DFT results

orthorhombic CsPbIBr2 (Cmc2_1) by rSCAN (remark: doubtful: it includes the strain energy of another functional's geometry) => enthalpy of mixing ΔH_mix from the Cmcm end members CsPbI3 and CsPbBr3 4.317 meV/atom